Simulation summary

[DFT (PBEsol)] grain-boundary Ta in fcc Cu, S11 (113)[1-10] symmetric tilt boundary, area per solute atom of 0.85 nm² (remark: only its sign in r2SCAN was checked against measurements): ΔW_sep per solute atom (Rice-Wang), as-cleaved solute site, negative for embrittlement = 1.27 eV
[DFT (PBEsol)] N segregated at the Σ3 (111)[1-10] symmetric tilt grain boundary in fcc Rh, area per solute atom of 0.75 nm² (remark: only its sign in r2SCAN was checked against measurements): ΔW_sep per solute atom (Rice-Wang), as-cleaved solute site, negative for embrittlement = -0.45 eV
[DFT (PBEsol)] Cu-for-W substitution at the (114)[1-10] symmetric tilt grain boundary in WSi2 with the C11b structure, area per solute atom of 0.82 nm² (remark: not checked against measurements): ΔW_sep per solute atom (Rice-Wang), solute at the most stable site of either fracture surface, negative for embrittlement = -1.25 eV
[RPBE] Mn substituting for Al at the metastable form of the coincidence interface of RuAl(110) with O-terminated α-quartz SiO2(0001), solute coverage 1 atom per 1.26 nm², 10:6 coincidence cell, 0° rotation, SiO2 strained 1.1% and -1% (remark: the same calculation in r2SCAN missed its lab check; an idealized interface, with no sites tried inside the SiO2; the partner has distorted; the clean interface may be only metastable; the host has moments that may be an artifact; the interface was relaxed in a higher electronic state; the conductor would break within itself first; the fracture surfaces are metastable; the bare oxygen-rich face may have a lower form): solute-induced change in the work of separation per solute atom in the Rice-Wang model, solute on the RuAl side after fracture (negative = embrittling) = -0.21 eV